Calculated properties

Compound & Symmetry & System & Functional & Work function [eV] & observed \\
\hline
Sc$_4$PS$_2$(001) surface & Cmcm, #63 & - & r²SCAN+rVV10 & 3.35 & - \\
SrRu$_2$B$_2$(101) surface & Fddd, #70 & - & r2SCAN & 3.12 & - \\
Zr$_2$Co$_2$Zn(210) surface & P4/mbm, #127 & - & r2SCAN & 3.52 & - \\
anti-ThCr2Si2-type Gd$_2$BiO$_2$(102) surface & - & - & r²SCAN+rVV10 & 3.70 & - \\
TmFe3Si2(11-21) surface & P6/mmm, #191 & - & r2SCAN & 3.89 & - \\
A15 Ta$_3$Au(211) surface & - & - & r²SCAN+rVV10 & 4.23 & - \\
Mg$_2$In$_5$(201) surface & C2/c, #15 & - & r2SCAN & 3.77 & - \\
V$_6$SiSb(201) surface & Pm-3, #200 & - & r2SCAN & 4.06 & - \\
Y2GeAs & Cmcm & (111) surface & r²SCAN+rVV10 & 3.64 & - \\
Hf$_4$O(131) surface & Cmce, #64 & - & r2SCAN & 3.59 & - \\
SrCaTiNbO6 & F-43m & (110) surface & r²SCAN+rVV10 & 2.87 & - \\
Sc$_4$TiN$_4$(310) surface & I4/m, #87 & - & r2SCAN & 2.39 & - \\
Ba$_4$Pt(001) surface & P2/m, #10 & - & r²SCAN+rVV10 & 2.48 & - \\
LaSnO(201) surface & P4/nmm, #129 & - & PBEsol & 3.09 & - \\
Hf$_6$CN$_2$(001) surface & P-31m, #162 & - & r2SCAN & 4.72 & - \\
ThFe$_3$Al$_2$(30-31) surface & P6/mmm, #191 & - & r2SCAN & 3.79 & - \\
SrBi2 & Cmcm & (021) surface & r²SCAN+rVV10 & 4.11 & - \\
CrB-type NbB(001) surface & - & - & r2SCAN & 3.41 & NbB (Cmcm): work function 3.58 eV (extrapolated to 0 K from linear high-temperature dependence) \\
CaPt4Si2 & Pnma & (001) surface & r2SCAN & 3.78 & - \\
bcc Co(100) surface & - & - & r2SCAN & 3.97 & Co (P63/mmc): work function 5 eV (approximate mid-value of reported values) \\
Ag5Cd8 & I-43m & (100) surface & r2SCAN & 4.19 & - \\
Fe$_3$AlGe(0001) surface & R-3m, #166 & - & r2SCAN & 5.00 & - \\
Ge$_3$Te$_4$(01-15) surface & R-3m, #166 & - & r²SCAN+rVV10 & 4.65 & - \\
La5Sb3 & P63/mcm & (11-22) surface & r2SCAN & 2.88 & - \\
Y7Ag3 & P63mc & (21-30) surface & r2SCAN & 3.23 & - \\
Sr$_2$Pd$_4$Zn$_5$(010) surface & Fmmm, #69 & - & r2SCAN & 2.52 & - \\
ThSi2-type GdSi$_2$(112) surface & - & - & r2SCAN & 4.02 & - \\
YCu$_2$Te$_3$(100) surface & C2/m, #12 & - & r²SCAN+rVV10 & 5.55 & - \\
BaNiAl$_4$(150) surface & Cmcm, #63 & spin-paired calculation & r2SCAN & 3.26 & - \\
Cu4Zn3Ga2 & R-3m & (10-17) surface & r2SCAN & 4.53 & - \\
Rh5Pt4 & I4/mmm & (301) surface & r2SCAN & 5.33 & - \\
KPbP & P63mc & (10-10) surface & r²SCAN+rVV10 & 2.80 & - \\